Calculated properties

[hybrid DFT (HSE06)] BiCaIn₄Sb (Cm) (remark: doubtful: it relaxed to a cell whose proportions differ from the given one's by over 8%): heat of formation = -0.21 eV per atom